Computed values

| Formula | Case | Theory | Shortest Sc–Al bond length between adsorbate and surface [angstrom] | Adsorbate Sc–Cl bond length [angstrom] |
|---|---|---|---|---|
| ScCl on the Al-precovered (13.8 atoms nm⁻²), Al/Sc-terminated Al3Sc(111) surface | cell cross-section 1.16 nm^2 | rev-vdW-DF2 | 2.81 | 2.31 |